{"formula": "LuSb15Br48", "sg": "Cm", "xc": "HSE06+D3", "calculated bandgap energy [eV]": 3.52}
{"formula": "CeRuRh", "sg": "Imma", "case": "(001) surface", "xc": "r²SCAN", "surface energy per unit area [J/m2]": 1.40}
{"formula": "monoclinic Cu₂ZnSiTeS₃", "sg": "Cm", "xc": "r²SCAN", "ΔEf [eV per atom]": -0.52}
{"formula": "TbY2Ni", "sg": "Pnma", "case": "(010) surface", "xc": "r²SCAN", "electron work function [eV]": 2.92}